Simulation summary

According to DFT-r2SCAN, Cr2Co (space group Fd-3m) (remark: doubtful: a missing or small moment may come from starting with too little spin, or none) has a D_calc of 8.106 g cm⁻³, a mean nearest-neighbour (NN) spacing of 2.408 Å, a unit-cell parameter a of 6.439 Å and an average Co-site bond length (16 nearest neighbors) of 2.699 Å. At the DFT-r2SCAN level, monoclinic GaB3NPAs2 (space group No. 8) shows a D_calc of 4.854 g cm⁻³, a mean nearest-neighbour (NN) spacing of 1.835 Å, a unit-cell parameter a of 6.655 Å, a cell parameter along the b axis of 6.622 Å, a c lattice constant of 5.629 Å and a lattice parameter β (conventional cell) of 125.0 °. At the DFT-r2SCAN level, Ni2GeS4 (space group Fd-3m) (+1.5% biaxial strain in the (001) plane) shows a D_calc of 4.503 g cm⁻³, a mean nearest-neighbour (NN) spacing of 2.306 Å, a d_min(S–first shell) of 2.301 Å, a first-shell S bond distance (max.) of 2.347 Å and an ε_zz (z normal to the (001) plane) of -2.349 %. According to rev-vdW-DF2, monoclinic ordered Hf0.75Ti0.25Te2 (space group No. 12) has a D_calc of 7.663 g cm⁻³, a mean nearest-neighbour (NN) spacing of 2.844 Å, a unit-cell parameter a of 27.37 Å, a cell parameter along the b axis of 3.888 Å, a c lattice constant of 6.740 Å and a lattice parameter β (conventional cell) of 104.2 °. According to DFT-r2SCAN, hexagonal SrPd3Cu2 (space group No. 191) has a D_calc of 8.449 g cm⁻³, a mean nearest-neighbour (NN) spacing of 2.670 Å, a unit-cell parameter a of 5.453 Å, a c lattice constant of 4.075 Å and an average Cu-site bond length (6 nearest neighbors) of 2.575 Å. According to DFT-PBEsol, Sm2YMn4Sn4 (space group Immm) has a D_calc of 7.552 g cm⁻³, a mean nearest-neighbour (NN) spacing of 2.769 Å, a unit-cell parameter a of 4.590 Å, a cell parameter along the b axis of 7.050 Å, a c lattice constant of 14.74 Å and an average Sm-site bond length (17 nearest neighbors) of 3.443 Å. At the DFT-r2SCAN level, tetragonal Ba2CaRuS6 (space group No. 87) shows a D_calc of 4.208 g cm⁻³, a mean nearest-neighbour (NN) spacing of 2.538 Å, a unit-cell parameter a of 6.400 Å, a c lattice constant of 11.72 Å and a d_avg (S site to first-shell neighbours) of 2.336 Å. According to HSE06+D3, triclinic As2SO2 (space group No. 1) (P1 order with 44% unlike pairs) has a D_calc of 3.418 g cm⁻³, a mean nearest-neighbour (NN) spacing of 1.877 Å, a unit-cell parameter a of 5.360 Å, a cell parameter along the b axis of 6.191 Å and a c lattice constant of 6.480 Å.